Simulation summary

Within LDA on r2SCAN+rVV10 geometries, an M-phase (P21/c) Hf0.5Zr0.5O2 (001) film with 6 layers of metal ions and vacuum on both sides (Hf–Zr plane-alternated film, 2×1 periodicity, bare, 2 Sm_Hf and 1 V_O per cell of area 53 Å², dopants in the surface cation layer on the lower-vacuum-level side of the undoped film) (remark: not checked against measurements) is found to have a Sm doping energy relative to bixbyite Sm2O3 as reactant and monoclinic HfO2 as product of -0.549 eV per Sm and a doping-induced shift in the vacuum-level offset (high-E_vac side minus low-E_vac side, as assigned before doping) of 1.38 eV.

an M-phase (P21/c) HfO2 (-111) film with 6 layers of metal ions and vacuum on both sides (2 Hf of the second cation layer replaced by Sm, with 1 O vacancy, per 44 Å² cell, no adsorbates) was studied in r2SCAN+rVV10 (remark: not checked against measurements; includes a move of the O vacancy to the surface), where its Sm doping energy relative to bixbyite Sm2O3 as reactant and monoclinic HfO2 as product equals 0.369 eV per Sm and its ΔE_vac(doped) − ΔE_vac(undoped) with ΔE_vac taken as dopant-side face minus far face equals -0.21 eV.